Computed values

Sr₅Bi₂OTe (space group P4/mmm) was studied in PBEsol (remark: doubtful), where its static k value equals 27. La3NbO7 (space group Pnma) (-1.2% biaxial strain in the (100) plane) was studied in PBEsol, where its static k value equals 35. KBaBi (space group F4̄3m) was studied in LDA (remark: doubtful), where its static k value equals 10. In experiments on Ca2Nb2O7 (P21), the static permittivity is 45 (monoclinic, constant strain, 11 component). calcium pyroniobate (Ca₂Nb₂O₇) (space group P2₁) was studied in PBEsol, where its static k value equals 38. Li₂SiTeO₆ (space group R3) was studied in PBEsol, where its static k value equals 10. Within PBEsol, ordered Ge₀.₅Si₀.₅O₂ (space group I4₁md) (+3% biaxial strain parallel to (001)) is found to have a static k value of 21. Within PBEsol, GeZrO3 (space group R3m) is found to have a static k value of 17. In2Ge2O7 (space group P43212) (on the lattice of Y2Ge2O7) was studied in PBEsol (remark: doubtful), where its static k value equals 15. Within PBEsol, Mg₂InVO₆ (space group R3) is found to have a static k value of 18. GaAl₂As₃ (space group P3m1) was studied in PBEsol (remark: doubtful), where its static k value equals 13. Within PBEsol, Rb₂Sn₂O₃ (space group R3̄m) (under +1.2% shear between [11̄00] and [0001]) (remark: doubtful) is found to have a static k value of 11. ordered MgSn₀.₅Si₀.₅N₂ (space group I4̄) (-2% strain applied along the [001] axis) was studied in PBEsol, where its static k value equals 9. ordered Ga₀.₂₅Al₀.₇₅P₀.₅Sb₀.₅ (space group Amm2) was studied in r²SCAN+D3(BJ) (remark: doubtful), where its static k value equals 12. Within PBEsol, NaLi₂AcBi₂ (space group P3̄m1) (remark: doubtful) is found to have a static k value of 29. LiNbCoAl (space group F4̄3m) was studied in PBEsol (remark: doubtful), where its static k value equals 46. UCd₂O₅ (space group C2/c) (+1% biaxial strain parallel to (001)) was studied in r2SCAN, where its static k value equals 14. Within PBEsol, scandium fluoride (ScF₃) (space group Pm3̄m) is found to have a static k value of 8. ordered AlSb₀.₆As₀.₄ (space group C2) was studied in PBEsol, where its static k value equals 13. Within PBEsol, InBN₂ (space group P3m1) (same cell size and shape as GaBN₂) is found to have a static k value of 14. Within r2SCAN, Cs₂PbF₆ (space group Fm3̄m) (same cell size and shape as Cs₂SnF₆) is found to have a static k value of 6. C₁₆H₁₅ (space group P1̄) was studied in r²SCAN+D4 (remark: doubtful: the cell isn't fully relaxed), where its static k value equals 4. Within PBEsol, CdZn3Se2Te2 (space group Pmm2) (remark: doubtful) is found to have a static k value of 12. Within N12, vacancy-ordered double perovskite cesium titanium iodide (remark: doubtful) is found to have a static k value of 11. Within PBEsol, Ba₂CdSe₂F₂ (space group P4̄m2) is found to have a static k value of 12. KIrSe₂ (space group R3̄m) was studied in PBEsol (remark: doubtful), where its static k value equals 13. Within PBEsol, LaSO (space group Cmce) (under +1.2% shear between [100] and [001]) is found to have a static k value of 16. KH₂PO₃S (space group Cm) (+2% biaxial strain parallel to (001)) was studied in PBEsol, where its static k value equals 7. K4WO5 (space group I4) was studied in PBEsol, where its static k value equals 8. Li₄UO₅ (space group I4/m) (+2.25% (001) biaxial strain, out-of-plane dimension fixed) was studied in r2SCAN, where its static k value equals 18. ordered Sr₀.₇₅Ca₀.₂₅Se (space group Pm3̄m) (under +1.12% shear between [110] and [001]) was studied in PBEsol, where its static k value equals 13. Ga2AlPAs2 (space group Imm2) (-3% biaxial strain in the (010) plane) was studied in PBEsol (remark: doubtful), where its static k value equals 13. Within PBEsol, Cd₂Ti₂SnO₈ (space group C2/m) is found to have a static k value of 23.